Calculated properties

GGA-PBE gives orthorhombic Ni2CoRuSi8 [Cmmm] (under biaxial strain of +0.75% in the (001) plane) a V/N of 14 Å³/atom.